Simulation summary

[HSE12s] CH4N2S in P-421m: effective mass of electrons = 1.62 m_0
[MGGAC] CrPt4 in P-1, #2, biaxially strained by -1.2% in the (100) plane: D(E) averaged from about 0.4 eV below to about 0.4 eV above E_F = 1.067 states/eV per atom, maximum spin magnetic moment on a single atom = 3.172 μ_B
[r²SCAN] CdZnO2 in I41/amd, at 5 GPa: calculated energy band gap = 0.54 eV
[optB88-vdW] 1T-ZrSe2 in P-3m1, at 0.5 GPa: atomic volume = 25.6 Å³/atom
[PBEsol] CuAg2VS3Se in Cm, #8: transverse wave speed c_T in a polycrystalline solid = 1.858 km/s, Θ_D (elastic) = 216.1 K
[PET-MAD-S 1.6 (machine-learned potential)] NaIF6 in R-3m, #166: enthalpy of formation = -1.85 eV/atom
[rSCAN] AgF2H in R-3m, #166 (remark: doubtful): direction-averaged hole mass m_h (harmonic mean) = 5.877 m_0
[r²SCAN] Nb4MoSi3C8 in P3m1, #156, biaxially strained by -1.6% in the (0001) plane: D(E) averaged from about 0.4 eV below to about 0.4 eV above E_F = 0.437 states/eV per atom, energy relative to the unstrained structure = 8.027 meV/atom, average in-plane stress (tensile positive) = -6.365 GPa
[r²SCAN] MnNi3Pd in I4mm, #107: total magnetic moment per atom = 1.27 Bohr magnetons per atom
[PET-OMat-S (machine-learned potential)] Nb3Al4 in I4/mmm, #139 (remark: without LO-TO splitting): top zone-centre optical mode = 300 cm^-1
[LDA] HfIr5Sn4 in P4/mmm (remark: doubtful: it includes the strain energy of another functional's geometry): enthalpy of formation = -0.12 eV/atom
[PBEsol] U2BiN2 in I4/mmm, #139, biaxially strained by +0.8% in the (001) plane: strain perpendicular to the (001) plane = -0.798 %